Simulation summary

Within PBEsol, CdHg2Te3 in P3m1 is found to have a calculated energy band gap of 0.00 eV.
RbMgSbCl6 in P312 was studied in HSE06, where its calculated energy band gap equals 4.33 eV.
Within HSE03, BaZn₄Ge₂Si in P4/mmm is found to have a calculated energy band gap of 0.00 eV.
TaAu₃ in P6̄m2 was studied in HSE06, where its calculated energy band gap equals 0.00 eV.
CsYW₂O₈ in P3̄m1 was studied in BLYP, where its calculated energy band gap equals 4.43 eV.
CdZn2STe2 in Imm2 was studied in evGW0@r2SCAN, where its calculated energy band gap equals 1.86 eV.
ordered CaMg₂Te₂.₅S₀.₅ in C2/m was studied in HSE06, where its calculated energy band gap equals 1.79 eV.
Within MS2, MgAg₂GeO₄ in I4̄ is found to have a calculated energy band gap of 0.40 eV.